Computed values

Task: estimate the GGA-PBEsol result for ScInYGaN4 (P2/m) (+0.8% uniaxial strain along [100]).
Answer: longest In–X distance (X = first-shell neighbor) 2.435 angstrom and ⟨ε$_⊥$⟩ -0.158 %

Task: estimate the GGA-PBEsol result for Na$_5$InS$_4$ (P2$_1$/m) ((010) plane strained biaxially by +0.75%).
Answer: longest In–X distance (X = first-shell neighbor) 2.492 angstrom and relative change in the (010) interplanar spacing -0.643 %